Simulation summary

| crystal | space group | system | theory | remark | result |
|---|---|---|---|---|---|
| Q³ α-cristobalite SiO2(101) surface (4.9 SiOH nm⁻²) | - | band of the Si-O stretch of OH bonded to Si (one mode per cell) at the reacting site after the step O-MoCl4* + H2S → O-MoCl3(SH)* + HCl (earlier: MoCl5 binds at O-H and loses Cl as HCl), cell covering 1.6 square nanometres | r²SCAN+rVV10 | not checked against measurements; the product may have lower forms | infrared intensity (per cell, field normal to the surface) 9.4 km/mol |
| non-crystalline In–Ga–Zn oxide with [In]:[Ga]:[Zn] = 4:1:1 | - | In atom (bonded to 6 O; 3.63 Å from the defect) at an O vacancy holding two H (charge 0; as two H on metals; the missing O was bonded to 4 In; nearest metals In at 2.1 Å, In at 2.2 Å, In at 2.3 Å, In at 2.4 Å and Ga at 3.2 Å) | DFT (r2SCAN) | such values missed their lab check, which had only other elements; a learned potential made the glass; the sign means little, as η is near 1 | quadrupole coupling C_Q of ¹¹⁵In 150 MHz; field-gradient asymmetry η 0.95 |
| bare (111)-oriented silver surface | - | surface Ag atom (bonded to 9 Ag, and to Cl and Mo of the adsorbate; level with the adsorbate-free surface's top heavy atom) beside the adsorbed product of the step MoCl5 → MoCl4* + Cl*, surface coverage 0.87 nm⁻² | r²SCAN on r²SCAN+rVV10 geometries | may be in another magnetic state; the product may have lower forms | Bader charge of Ag (ground state) 0.12 e |
| gaseous Ta(CH2SiMe3)Cl4 | - | name: tetrachloro(trimethylsilylmethyl)tantalum | G0W0@ωB97X-D3(BJ)//ωB97X-D3(BJ) | not checked against measurements | binding energy of occupied level 13 (counted from the highest, with levels of like energy grouped) 14.2 eV; binding energy of occupied level 14 (counted from the highest, with levels of like energy grouped) 14.6 eV; binding energy of occupied level 15 (counted from the highest, with levels of like energy grouped) 14.7 eV; binding energy of occupied level 16 (counted from the highest, with levels of like energy grouped) 15.2 eV; binding energy of occupied level 17 (counted from the highest, with levels of like energy grouped) 15.9 eV; binding energy of occupied level 18 (counted from the highest, with levels of like energy grouped) 22.1 eV |
| orthorhombic ZrSi2 | Cmcm | freestanding 2.48 nm thick membrane with (010) surface orientation, made, [100] transport at 300 K, 16 atomic layers, two Si-terminated surfaces with an as-cut outer Si–Zr interlayer distance of 2.14 Å | DFT (r2SCAN) | not checked against measurements | ballistic conductance per width 12.5 G₀/nm; ballistic conductance per cross-sectional area 0.391 ×10¹⁵ S/m²; ratio to the bulk's ballistic conductance per area 1.18; ratio to the bulk's conductivity (at the same constant relaxation time) 0.970 |
| hydroxyl-covered (0001) face of alpha-Al2O3 bearing 15.3 bridged OH groups per square nanometre | - | O atom (in C3H8AlO2; bonded to C and Al; accepting an H bond from O) of the adsorbed product of the step O-AlMe(OiPr)* + H2O → O-Al(OH)(OiPr)* + CH4 (earlier: AlMe2(OiPr) monomer binds at O-H and loses Me as CH4), surface coverage 0.73 nm⁻² | HSE06 ΔSCF on r²SCAN+rVV10 geometries | its lab check passed, but had no case like this; the product may have lower forms | core-level O 1s binding-energy shift (relative to the substrate's own line) 0.51 eV |
| H2O2-mediated cleavage of the Sn–N bond in aqueous solution (O–O bond preserved, oxidised tin nitride surface modelled as a SnF3-NHSn(OH)3 cluster) | - | 3 additional explicit waters, etchant concentration 1 mol/L, via initial coordination of the entering group to the metal | LC-ωPBE-D3(BJ)/SMD//B3LYP-D4 | this method missed its lab check; the metal has fewer neighbors than in many solids, so may react far more easily than its film; the metal may hold too few waters; ωB97M-V's barriers on metals are below measured ones; forms with a further bridge, which can be much lower, were left out | Gibbs energy barrier at 25 °C (largest rise from the reactants or any minimum reached first) 88.6 kJ/mol; log10 of the Eyring rate per bond in s⁻¹ (25 °C, 1 mol/L of etchant) -2.7 |
| In-on-Hf substitutional defect near the amorphous HfO2/amorphous InGa3Zn2O8 heterointerface | - | 1.4 Å from interface 2 into the amorphous HfO2 layer, 6 O neighbours, Fermi level at the valence-band maximum of amorphous InGa3Zn2O8, elemental references tetragonal In and hcp Hf | DFT (r2SCAN) | one site in one model; not checked against measurements | formation energy (charge 0) 7.53 eV; formation energy (charge -1) 7.72 eV |
| bixbyite In2O3 | Ia-3 | Mg_In-Mg_In, charge 0, on the In site with 6 O at 2.13 to 2.23 Å, atom: O with 1 O at 1.52 Å, 1 Mg at 2.06 Å and 2 In at 2.38 to 2.39 Å, 2.1 Å from the defect | PBEsol ΔSCF on r²SCAN geometries | such values missed their lab check; less sure, as charge may have moved towards the hole | core-level O 1s binding-energy shift (relative to the perfect crystal) 1.92 eV |
| SiO2 on Si(001) (model 2) | - | Si dangling bond (backed by three Si, a model of the Pb1 centre) near the interface, 1.1 Å into the Si from interface 2, total charge 0, reaction: Si• + H2O → Si-OH + H | hybrid DFT (HSE06) | one path at one site in one model; the released atom ends up bonded, not free; not checked against measurements | forward barrier 0.89 eV; reverse barrier 0.72 eV; reaction energy (final less initial state) 0.17 eV |
| amorphous GaZnO_x (Ga/Zn = 2/1) | - | O atom (bonded to 3 Ga; 3.26 Å from the defect) at an O vacancy (charge +2; the missing O was bonded to 2 Ga and 1 Zn; nearest metals Ga at 1.9 Å, Ga at 2.1 Å, Zn at 2.5 Å, Ga at 3.4 Å and Ga at 3.5 Å) | HSE06 on r²SCAN geometries | such values missed their lab check; a learned potential made the glass | quadrupole coupling C_Q of ¹⁷O 5.23 MHz |
| hydroxylated wurtzite ZnO(0001) (5.6 bridging OH/nm²) | - | surface Zn atom (bonded to H and 3 O; 1.1 Å below the adsorbate-free surface's top heavy atom) beside intact adsorbed SiH4, surface coverage 0.92 nm⁻² | r²SCAN ΔSCF on r²SCAN+rVV10 geometries | its lab check passed, but had no case like this; the slab has an unscreened polarization field; the slab's own field lowers the top's lines by roughly 0.2 eV against the substrate's; at best metastable, as a reacted form is lower; a bond of the surface opens | core-level Zn 2p3/2 binding-energy shift (relative to the substrate's own line) 0.19 eV; initial-state part of the Zn 2p3/2 shift (relative to the substrate's own line) 0.19 eV |